According to DFT-PBEsol, ScCuGa2 [R-3m] has a Debye temperature derived from elastic moduli of 365.4 K.

At the DFT-PBEsol level, ScHfN2 [R-3m] shows a Debye temperature derived from elastic moduli of 654.5 K.

According to DFT-PBEsol, YZrN2 [R-3m, rhombohedral] has a Debye temperature derived from elastic moduli of 681.1 K.

According to DFT-PBEsol, Ti2W2C3 [Imm2] has a Debye temperature derived from elastic moduli of 604.8 K.

According to DFT-PBEsol, YZr2Au [P4mm] has a Debye temperature derived from elastic moduli of 245.5 K.

At the DFT-PBEsol level, CuAl3As2S2 [P-4m2, tetragonal] shows a Debye temperature derived from elastic moduli of 384.8 K.

According to DFT-PBEsol, Cd4HgS4Te [Imm2] has a Debye temperature derived from elastic moduli of 188.9 K.

At the DFT-PBEsol level, La2ZnSi [Fm-3m] shows a Debye temperature derived from elastic moduli of 243.0 K.

At the DFT-PBEsol level, SrPtH2 [R-3m] shows a Debye temperature derived from elastic moduli of 190.1 K.

At the DFT-PBEsol level, ordered In0.5Al0.5GaS3 [Cm, monoclinic] shows a Debye temperature derived from elastic moduli of 356.4 K.

According to DFT-PBEsol, ordered Sr0.5Ca0.5S [R-3m, rhombohedral] has a Debye temperature derived from elastic moduli of 385.8 K.

According to DFT-PBEsol, Hf3NbC4 [Cmmm] has a Debye temperature derived from elastic moduli of 600.8 K.

According to hybrid DFT (HSE06), Na5InO4 [C2/m, monoclinic] has a Debye temperature derived from elastic moduli of 384.4 K.

According to DFT-PBEsol, Ag2HfWO6 [R-3, rhombohedral] has a Debye temperature derived from elastic moduli of 391.1 K.

According to DFT-PBEsol, CdP2 [Pna21] has a Debye temperature derived from elastic moduli of 309.7 K.

At the PBE0 level, Ca2Zr3O8 [C2/m, monoclinic] shows a Debye temperature derived from elastic moduli of 479.6 K.

In experiments on SnS (orthorhombic, Pnma) at ambient pressure, the Debye temperature is 270 K (80 K). According to DFT-PBEsol, alpha-SnS [Pnma] (at 1.5 GPa) has a Debye temperature derived from elastic moduli of 263.7 K.

According to DFT-PBEsol, Au3In2GaO6 [C2/m, monoclinic] has a Debye temperature derived from elastic moduli of 287.2 K.

According to DFT-PBEsol, SrSnSSe [Pmm2, orthorhombic] has a Debye temperature derived from elastic moduli of 234.6 K.

According to DFT (r2SCAN), Ge4S2SeTe [Cm] (remark: doubtful: it relaxed to a cell whose proportions differ from the given one's by over 8%) has a Debye temperature derived from elastic moduli of 226.1 K.

At the DFT-PBEsol level, zirconium disulfide [P21/m, monoclinic] shows a Debye temperature derived from elastic moduli of 371.3 K.

According to DFT-PBEsol, Cd6ZnTe7 [R3m, rhombohedral] has a Debye temperature derived from elastic moduli of 166.4 K.

At the SOGGA level, lanthanum lutetium oxide [P-6m2, hexagonal] shows a Debye temperature derived from elastic moduli of 315.1 K.

At the HISS level, CsK2TlCl4 [P2/m, monoclinic] shows a Debye temperature derived from elastic moduli of 161.5 K.